First-principles data

gaseous tris(dimethylamido)aluminium dimer ([Al(NMe2)3]2), Al atom (bonded to 4 N; one of 2 alike), single molecule in vacuum by PBEsol ΔSCF on r2SCAN+rVV10 geometries (remark: its lab check passed, but lacked some of these elements; its calibration, in a metal, may not carry over) → Al 2p3/2 binding energy (referenced to the vacuum level, calibrated to one measured line) 78.22 eV
polar orthorhombic (Pca21) ZrO2 with C on 3.12% of the cation sites, stress-free, one quasi-random Zr31CO64 cell by hybrid DFT (HSE06) (remark: not checked against measurements) → ε_∞ (mean) 4.61
clean Ru(0001) surface after addition of 5.3 H/nm², recoil ejection of H from the surface, outermost H atom with 3 H-Ru bonds to the surface, 3.034 eV recoil along the outward surface normal, 0.76 nm² cell, 0 K, single trajectory by r2SCAN molecular dynamics → potential energy change ΔV at 2.3 fs along the trajectory 0.56 eV, potential energy change ΔV at 5.06 fs along the trajectory 1.62 eV, potential energy change ΔV at 9.04 fs along the trajectory 2.45 eV, potential energy change ΔV at 14.02 fs along the trajectory 2.73 eV
cubic SiGe in F-43m, Ge PKA, PKA bonded to 4 Si, 144-atom supercell, 0 K, recoil along [0.75 0.4 1], 54° from the direction to a bonded neighbor, impact parameter 1.3 Å relative to the Ge atom 3.7 Å ahead by r2SCAN molecular dynamics (remark: not checked against measurements; may depend on the cell's size, as an interstitial ended nearer an image of its vacancy; from the kinematics of one head-on collision with a free atom) → threshold H ion energy for any lasting displacement damage 439 eV, threshold He ion energy for any lasting displacement damage 120 eV, threshold B ion energy for any lasting displacement damage 52.5 eV, threshold F ion energy for any lasting displacement damage 36.1 eV, threshold Ar ion energy for any lasting displacement damage 25.9 eV, threshold As ion energy for any lasting displacement damage 23.7 eV